formula	system	theory	remark	dissociation energy at 0 K [eV]
gas-phase dissociation SbH2(SiMe3)⁺ → SbH(SiMe3)⁺ (rearranged) + H	-	ωB97M-V//ωB97X-D3(BJ)	not checked against measurements	2.48
gas-phase dissociation SiH2Me⁺ → SiHMe⁺ + H	-	ωB97M-V//ωB97X-D3(BJ)	not checked against measurements	3.85
IrH(PF3)2 + PF3⁺ product channel in the gas-phase dissociation of IrH(PF3)3⁺	-	ωB97M-V//ωB97X-D3(BJ)	not checked against measurements	5.30
gas-phase dissociation InF3(NCMe)⁺ → InF3 + MeCN⁺	NCMe: acetonitrile	ωB97M-V//ωB97X-D3(BJ)	not checked against measurements	1.68
fragmentation of gaseous BBr2⁺ to BBr⁺ and a neutral Br atom	-	ωB97M-V//ωB97X-D3(BJ)	not checked against measurements	5.30
gas-phase dissociation SiF3(NEt2)⁺ → SiF3 + NEt2⁺ (rearranged)	-	ωB97M-V//ωB97X-D3(BJ)	not checked against measurements	0.98
ZrCl3Br⁻(g) → ZrCl2Br⁻(g) + Cl(g)	-	ωB97M-V//ωB97X-D3(BJ)	not checked against measurements; a ground state's spin is unsure; spin-contaminated	5.15
gas-phase dissociation i-C3F7OCH3⁺ → CH3OC(CF3)2⁺ + F	parent molecule: heptafluoroisopropyl methyl ether	ωB97M-V//ωB97X-D3(BJ)	not checked against measurements	1.97
the gas-phase dissociation CCl2⁺ → CCl⁺ + Cl	-	ωB97M-V//ωB97X-D3(BJ)	not checked against measurements	2.98
the gas-phase dissociation ZrCl3(NMe2)⁻ → ZrCl2(NMe2)⁻ + Cl	-	ωB97M-V//ωB97X-D3(BJ)	not checked against measurements	5.26
the gas-phase dissociation CH2FCHF2⁻ (in loosely held pieces) → CHF2 + CH2F⁻	parent molecule: 1,1,2-trifluoroethane	ωB97M-V//ωB97X-D3(BJ)	not checked against measurements; the ion is at best metastable	3.32
the gas-phase dissociation GaCl2(NC4H8)⁺ → GaCl(NC4H8) + Cl⁺	ligand: pyrrolidino	ωB97M-V//ωB97X-D3(BJ)	not checked against measurements	9.32